According to GGA-PBEsol, F$_{6}$InMoZn in No. 149 has an incompressibility of 36 GPa.